Simulation summary

r²SCAN+rVV10 gives an α-In2Se3-type monolayer of Ga2Se3 (at +4% biaxial strain, uniform polarization reversal at fixed lattice, starting with the fourfold metal below and sixfold above, s is the path length over all atoms) (remark: not checked against measurements) a height of the middle anion above the metals' mean at s = 0.29 Å of 0.37 Å, a height of the middle anion above the metals' mean at s = 0.58 Å of 0.34 Å, a height of the middle anion above the metals' mean at s = 0.78 Å of 0.31 Å, a height of the middle anion above the metals' mean at s = 1.12 Å of 0.25 Å, a height of the middle anion above the metals' mean at s = 1.45 Å of 0.18 Å and a height of the middle anion above the metals' mean at s = 1.79 Å of 0.11 Å. HSE06 predicts that an N vacancy near the interface of SiO2 on the polar faces of GaN (depth 1.3 Å in the GaN, Ga-polar (0001) face against SiO2, interface 1) (remark: one site in one model; one charge is only metastable; this method missed its lab check) has a Fermi level position above the GaN VBM where the stable charge state changes between -2 and -3 of 4.22 eV.